compound, system, theory, remark, nearest-neighbour distance from a substitution site to the rest of the slab [angstrom]
HCdOF, "(010) film, thickness: approx. 11 Å, indexing: ordered cell, substitution: Cl for outermost F", DFT-PBEsol, doubtful, 2.073
SrZn, "(001) film, about 12 Å thick, with Si for the outermost Zn", DFT-PBEsol, "doubtful: the cells may differ in a second way, such as a distortion that only some of them made, so their differences needn't come from the stated change", 2.587
La5ScZn4, "(110) film, ≈8 Å thick, Zn → Cd substitution at the outermost Zn sites", DFT-PBEsol, doubtful: a label or description may not fit the structure that was computed, 3.152
La5FeAg2, "(010) film, about 12 Å thick (on the ordered crystal's own axes), with Ce for the outermost La", DFT-PBEsol, doubtful, 2.094